Mg2SiC2 (Ibam, orthorhombic) by HSEsol → theoretical smallest direct band-gap energy Eg,dir 2.52 eV, theoretical density 2.89 g cm⁻³, energy relative to the most stable decomposition products 262 meV per atom
IrPS (Pca2_1, orthorhombic) by DD-RSH-CAM with spin-orbit coupling → theoretical Eg 2.29 eV
FeRe2O8 (Pmn21) by r²SCAN+U → atomic volume 17.9 Å3/atom
LaOsTcO6 (P312, trigonal) by DFT (r2SCAN) → ΔEf -2.08 eV atom⁻¹
K2CdNiF6 (Fm-3m) by DFT (r2SCAN) → net spin moment 0.00 μB/atom
LuAcCl6 (P3) by r²SCAN+rVV10 → ΔEf -2.71 eV atom⁻¹
MoRe2S4 (P-1, triclinic) by DFT (r2SCAN) → net spin moment 0.00 μB/atom
Ta2BTe2 (P-3m1, trigonal) by r²SCAN+rVV10 → theoretical density 10.17 g cm⁻³, energy relative to the most stable decomposition products 59 meV per atom, cohesive energy per atom 6.16 eV atom⁻¹, N(EF) 0.61 per eV per atom
Fe2Ga2S5 (R-3m) by hybrid DFT (HSE06) → theoretical Eg 1.78 eV
KNiCl3 (Pm-3m) by r²SCAN+U+rVV10 fit to orders, mean field → mean-field Néel temperature T_N from energy mapping 543 K
TaNiB (P-62m, hexagonal) by DFT (r2SCAN) → net spin moment 0.00 μB/atom
Li2EuPb (Fm-3m, cubic) by r²SCAN+rVV10 (remark: the magnetic order is undecided) → maximum local moment m_max 6.91 μ_B, spontaneous magnetization 0.00 T, modulus of the electron spin polarization P(EF) 0.0 %, lowest energy among non-FM spin configurations, referenced to FM -3 meV per magnetic atom